Calculated properties

Compound & Space group & System & Functional & Remark & Result \\
\hline
SrPb$_2$O$_2$Br$_2$ & C2/m & - & DFT (r2SCAN) & - & computed band gap 2.82 eV \\
Rb$_4$H$_2$ClBr & P2/m & at 6 GPa & hybrid DFT (HSE06) & - & computed band gap 4.78 eV \\
Cu2CdSiO4 & C2/m & - & SevenNet-l3i5 (machine-learned potential) & without LO-TO splitting & highest zone-center phonon frequency 736 cm-1 \\
Sn$_2$STe & Pmn2$_1$ & - & DFT (LDA) & - & formation energy -0.37 eV/atom \\
AuVS$_2$ & R$\bar{3}$m & - & hybrid DFT (HSE06) & without LO-TO splitting & highest zone-center phonon frequency 504 cm-1 \\
CsLiSe & P4/nmm & - & DFT-PBEsol & - & elastic Debye temperature 188.5 K \\
GaAl2N3 & Immm & -0.75% biaxial strain in the (010) plane & DFT (r2SCAN) & - & lattice constant a 2.878 Å; lattice constant b 4.129 Å; lattice constant c 8.640 Å; density 5.360 g/cm³; mean distance to the nearest neighbour 2.016 Å; shortest distance from Ga to its first shell of neighbours 2.064 Å \\
chalcostibite copper antimony disulphide & - & - & hybrid DFT (HSE06) & - & lowest optical phonon at the zone centre (negative if imaginary) 33.90 cm⁻¹ \\